First-principles data

Ga3Al10Zn2P6As9 (P1, #1), dopants close together
functional: HSE
remark: doubtful: it includes the strain energy of another functional's geometry
interaction energy of the pair (negative for attraction): -0.080 eV

Mg2Cd2Zn4AsTe7 (Cm, #8), intermediate pair configuration
functional: GGA-PBEsol
interaction energy of the pair (negative for attraction): 0.001 eV

Y7TaIr6Au2 (I4mm, #107), dopants close together
functional: r2SCAN+SOC
remark: doubtful: it includes the strain energy of another functional's geometry
interaction energy of the pair (negative for attraction): -0.705 eV

AuSi7C8 (P1, #1), intermediate pair configuration
functional: AM05
remark: doubtful: it includes the strain energy of another functional's geometry
interaction energy of the pair (negative for attraction): -0.535 eV

Cu4Zn2Si2TeSe7 (P1, #1), distant pair
functional: PBEsol+D3(BJ)
remark: doubtful: it includes the strain energy of another functional's geometry
interaction energy of the pair (negative for attraction): -0.032 eV

Mn7VB8 (Cc), far pair
functional: SOGGA
remark: doubtful: it includes the strain energy of another functional's geometry
interaction energy of the pair (negative for attraction): 0.096 eV

IrPt5Pd4Si5 (C2), middle pair
functional: OFR2
remark: doubtful: it includes the strain energy of another functional's geometry
interaction energy of the pair (negative for attraction): 0.021 eV

Sc7WSi16 (C2), middle pair
functional: HSE
remark: doubtful: it includes the strain energy of another functional's geometry
interaction energy of the pair (negative for attraction): 0.178 eV

TiCo7Al8 (I4/mmm, #139), dopants close together
functional: SevenNet-0 (machine-learned potential)
interaction energy of the pair (negative for attraction): -0.129 eV

As14Be2Te19 (P1, #1), dopants close together
functional: r2SCAN+D3(BJ)-ATM+SOC
remark: doubtful: it includes the strain energy of another functional's geometry
interaction energy of the pair (negative for attraction): -2.062 eV

Ca2Hf2Ge2O9Cl (P1, #1), intermediate pair configuration
functional: r²SCAN
remark: doubtful
interaction energy of the pair (negative for attraction): -2.960 eV

Cs6Na3Ir3O2Cl16 (P-1), far pair
functional: optPBE-vdW
remark: doubtful: it includes the strain energy of another functional's geometry
interaction energy of the pair (negative for attraction): -0.073 eV

Zr2AlFe7Au2 (Cmm2), close pair
functional: HISS
remark: doubtful: it includes the strain energy of another functional's geometry
interaction energy of the pair (negative for attraction): 0.520 eV

CdIn5Al2Sb8 (I-4, #82), distant pair
functional: GGA-PBEsol
remark: doubtful
interaction energy of the pair (negative for attraction): 0.123 eV

Zr13Re2Te12 (P1), close pair
functional: TM
remark: doubtful: it includes the strain energy of another functional's geometry
interaction energy of the pair (negative for attraction): 1.050 eV

Sc3Al3SiN5 (Cm), close pair
functional: PET-OMAD-S+D3(BJ) (machine-learned potential)
remark: doubtful: the cells may differ in a second way, such as a distortion that only some of them made, so their differences needn't come from the stated change
interaction energy of the pair (negative for attraction): -4.605 eV